First-principles data

Within r2SCAN + harmonic transition-state theory, Pᵢ diffusion in Ti₂N (P4₂/mnm) (at rest P takes a site of N and pushes that atom out, in the slowest direction, within the (001) plane) (remark: not checked against measurements; the lowest interstitial has a host atom off its site, which may take a high barrier to reach; in the undisturbed crystal it would dissolve less, bind to vacancies more strongly and perhaps move faster; one saddle of the network is mostly a move of host atoms, with an assumed prefactor; a lower path may have been missed; reaching this path from the most stable site may cost more) is found to have a common logarithm of the diffusion constant in m² s⁻¹ at 100 °C of -45.0, a common logarithm of the diffusion constant in m² s⁻¹ at 400 °C of -27.9, a common logarithm of the diffusion constant in m² s⁻¹ at 800 °C of -20.1, an activation energy for diffusion from the Arrhenius slope at 400 °C of 2.83 eV and a log10 D_0 (D_0 in m²/s, T = 400 °C) of -6.8.